First-principles data

[r2SCAN+rVV10] TlAcSn₂Cl₈ (P-1): E_f = -1.7 eV/atom
[r²SCAN] La3FeGa3Ge2 (P-62m): EFG Vzz (La) = 8.67 ×10²¹ V/m², La quadrupolar asymmetry parameter ηQ = 0.52, unsigned quadrupole coupling constant (QCC) of La = 43.2 MHz, highest NQR transition frequency for La = 9.00 MHz, EFG Vzz (Fe) = -4.05 ×10²¹ V/m², Fe quadrupolar asymmetry parameter ηQ = 0.50